{"compound": "CoSF", "space_group": "P2/m, no. 10", "system": "(101)-oriented surface, top layer F, then S", "method": "r2SCAN", "outer atoms move out from slab middle (F) [Å]": -0.09}
{"compound": "CaSiP2", "space_group": "I-42d, no. 122", "system": "(001)-oriented surface, top layer a half-occupied layer of P, then CaSi", "method": "r2SCAN", "outer atoms move out from slab middle (P) [Å]": -0.28}
{"compound": "delta-AuSn", "space_group": "P63/mmc, no. 194", "system": "(10-10)-oriented surface, top layer Sn, then 2 Au", "method": "r2SCAN", "outer atoms move out from slab middle (Sn) [Å]": -0.21}
{"compound": "NaNbO2F2", "space_group": "P21/c, no. 14", "system": "(100)-oriented surface, top layer F, then Na", "method": "r2SCAN", "outer atoms move out from slab middle (F) [Å]": -0.02}
{"compound": "YSc2Zn", "space_group": "Immm, no. 71", "system": "(011)-oriented surface, top layer a half-occupied layer of Y, then Sc", "method": "r2SCAN", "outer atoms move out from slab middle (Y) [Å]": -0.20}
{"compound": "paraelectric Sn2P2S6", "system": "(001)-oriented surface, top layer S, then Sn", "method": "r2SCAN", "outer atoms move out from slab middle (S) [Å]": 0.08}
{"compound": "BaHfS3", "space_group": "Pnma, no. 62", "system": "(100)-oriented surface, top layer 2 S, then Ba", "method": "r2SCAN", "outer atoms move out from slab middle (S) [Å]": -0.14}
{"compound": "CePd2As2", "space_group": "I4/mmm, no. 139", "system": "(001)-oriented surface, top layer a half-occupied layer of Pd, then As", "method": "r2SCAN", "outer atoms move out from slab middle (Pd) [Å]": -0.67}
{"compound": "Nd2AuP2O", "space_group": "C2/m, no. 12", "system": "(40-3)-oriented surface, top layer P, then O", "method": "r2SCAN", "outer atoms move out from slab middle (P) [Å]": -0.17}
{"compound": "CaB2O(OH)6·2H2O", "space_group": "P-1, no. 2", "system": "(001)-oriented surface, top layer H, then OH", "method": "r2SCAN+rVV10", "outer atoms move out from slab middle (H) [Å]": 0.11}
{"compound": "MgHg2Cd2Te5", "space_group": "I-4m2, no. 119", "system": "(1110)-oriented surface, top layer MgHg2Cd2Te5, then MgHg2Cd2Te5", "method": "r2SCAN+rVV10", "outer atoms move out from slab middle (Te) [Å]": 0.23, "outer atoms move out from slab middle (Cd) [Å]": -0.60, "outer atoms move out from slab middle (Hg) [Å]": -0.62, "outer atoms move out from slab middle (Mg) [Å]": -0.56}
{"compound": "Sc2MgO", "space_group": "R-3m", "system": "(10-14) surface, ending in Sc over MgO", "method": "r2SCAN", "outer atoms move out from slab middle (Sc) [Å]": -0.14}